{"formula": "RbLiZnO2", "sg": "C2/m", "xc": "N12-SX", "calculated widest gap near the Fermi level [eV]": 3.874, "calculated gap between filled and empty levels [eV]": 3.874}
{"formula": "Mg3Y3PdCu2 (10-10)", "sg": "P-62m", "case": "d_slab = 19.2 Å", "xc": "r2SCAN", "mean distance to the nearest neighbour [Å]": 2.810, "distance between the film's outermost nuclei [Å]": 17.78, "shortest distance between two atoms [Å]": 2.678}
{"formula": "FeRh4AuGa2", "sg": "P4/mmm", "case": "neutral Fe_Ga (next to 4 Fe and 8 Rh), supercell size: 32 atoms, reference: pure elements", "xc": "MACE-MPA-0 (machine-learned potential)", "formation energy [eV]": 1.58}
{"formula": "IrPd3", "sg": "I4/mmm", "case": "neutral Ir_Pd (site 1 of 2), 32-site supercell", "xc": "PBEsol", "density of states within about 0.4 eV of the Fermi level [states/eV per atom]": 1.408}
{"formula": "HfTi2Se", "sg": "Cmcm", "case": "(010) surface, 14.6 Å film", "xc": "PBEsol", "density of states within about 0.2 eV of the Fermi level [states/eV per atom]": 0.994}
{"formula": "WAl12", "sg": "Im-3", "case": "Ti_W, 1 out of 4", "xc": "MACE-MPA-0 (machine-learned potential)", "substitution energy [eV]": -0.32}
{"formula": "Hf3Ta2NbC6", "sg": "P-3m1", "case": "Ti_Hf (site 2 of 2), 1 out of 9", "xc": "r2SCAN+SOC", "remark": "doubtful: it includes the strain energy of another functional's geometry", "substitution energy [eV]": 0.30}
{"formula": "Ti8CN4", "sg": "R-3m", "case": "neutral Vac_Ti (4-fold site), supercell size: 26 atoms, reference: pure elements", "xc": "r2SCAN+D3(BJ)", "formation energy [eV]": 4.48}
{"formula": "CaCu2Al (11-20)", "sg": "R-3m", "case": "d_slab = 12.6 Å", "xc": "r2SCAN", "work function [eV]": 4.05}
{"formula": "Ta2W (001)", "sg": "I4/mmm", "case": "d_slab = 4.9 Å", "xc": "HSE06", "remark": "doubtful", "work function [eV]": 3.53}
{"formula": "Mg6La2Ge3 (10-10)", "sg": "P-62m", "case": "d_slab = 21.3 Å", "xc": "r2SCAN+SOC", "density of states within about 0.2 eV of the Fermi level [states/eV per atom]": 0.279}
{"formula": "MgZn3SeTe3", "sg": "Cm", "case": "(010) surface, 10.7 Å film", "xc": "LDA", "ionization energy [eV]": 5.63}
{"formula": "ZrTiCoPd (110)", "sg": "P4mm", "case": "d_slab = 6.3 Å", "xc": "r2SCAN", "mean distance to the nearest neighbour [Å]": 2.537, "distance between the film's outermost nuclei [Å]": 4.448, "shortest distance between two atoms [Å]": 2.350}
{"formula": "pyrite IrO2", "case": "Br_O, 12.5% Br doping", "xc": "r2SCAN", "density of states within about 0.4 eV of the Fermi level [states/eV per atom]": 0.631}
{"formula": "Sr2AgCu3P4", "sg": "P-4m2", "case": "neutral Vac_Cu (4-fold site), 30-site supercell", "xc": "PBEsol", "density of states within about 0.4 eV of the Fermi level [states/eV per atom]": 0.372}
{"formula": "TlHfS2F (010)", "sg": "P21/m", "case": "d_slab = 5.5 Å", "xc": "HLE16", "electron affinity [eV]": 5.25}
{"formula": "CdHgZn2Se4", "sg": "Pm", "xc": "r2SCAN", "lattice constant a [Å]": 6.909, "lattice constant b [Å]": 4.158, "lattice constant c [Å]": 7.193}
{"formula": "HfMn2Pt9", "sg": "P4/mmm", "case": "neutral Vac_Pt (site 2 of 4), 24-site supercell", "xc": "r2SCAN", "mean outward shift of the defect site's first shell of neighbours [Å]": -0.035, "largest shift of a host atom [Å]": 0.100}
{"formula": "L12 NbRu3", "case": "Zn_Nb, 1 out of 8", "xc": "HSE06", "substitution energy [eV]": 2.25}
{"formula": "YFeIrSi2", "sg": "I-4m2", "xc": "HSE06", "calculated band gap [eV]": 0.00}
{"formula": "InGaP2", "sg": "Cm", "case": "(010) surface, 4.0 Å film", "xc": "HISS", "electron affinity [eV]": 3.43}
{"formula": "MgZn2O3", "sg": "Cc", "xc": "BEEF-vdW", "remark": "doubtful: it includes the strain energy of another functional's geometry", "formation energy [eV/atom]": -1.90}
{"formula": "YAuBi2", "sg": "P4/mmm", "case": "neutral Vac_Y, 32-site supercell", "xc": "r2SCAN", "mean outward shift of the defect site's first shell of neighbours [Å]": -0.082, "largest shift of a host atom [Å]": 0.191}
{"formula": "YSc4 (110)", "sg": "I4/m", "case": "d_slab = 10.4 Å", "xc": "WC", "density of states within about 0.2 eV of the Fermi level [states/eV per atom]": 2.126}